Simulation summary

At the r²SCAN+rVV10 level, substitutional Mg on the B site next to V_N in suspended monolayer h-BN (remark: the conduction band edge is a weakly bound state; such values missed their lab check) shows a transition level below conduction band (+1/0) of 5.55 eV and a transition level below conduction band (0/-1) of 1.35 eV. According to HSE06 (relaxed in HSE06), interstitial oxygen in amorphous indium gallium zinc oxide (In:Ga:Zn = 3:1:2) (at a site where it rests at charge 0 as a peroxide ion, with O bonded to Ga at 1.86 Å, In at 2.27 Å, and O bonded to Zn at 2.02 Å, In at 2.32 Å) (remark: a learned potential made the glass; not checked against measurements, and a related check on crystals missed; the RPA puts such levels lower in energy; one site in one model) has a transition level below conduction band (0/-2) of 0.61 eV.